tetragonal Co-Pt-Pd-Ni compound Co₂Pt₂PdNi in #99, -0.75% biaxial strain in the (001) plane
functional: PBEsol
lattice constant a: 2.639 Å
lattice constant c: 10.97 Å
density: 14.64 g/cm³
mean distance to the nearest neighbour: 2.602 Å
shortest distance from Pd to its first shell of neighbours: 2.592 Å
longest distance from Pd to its first shell of neighbours: 2.639 Å

tetragonal Sc-Ni-Ag compound Sc₃Ni₂Ag in #123
functional: r2SCAN
lattice constant a: 3.197 Å
lattice constant c: 10.02 Å
density: 5.839 g/cm³
mean distance to the nearest neighbour: 2.769 Å
shortest distance from Ag to its first shell of neighbours: 2.971 Å
longest distance from Ag to its first shell of neighbours: 3.447 Å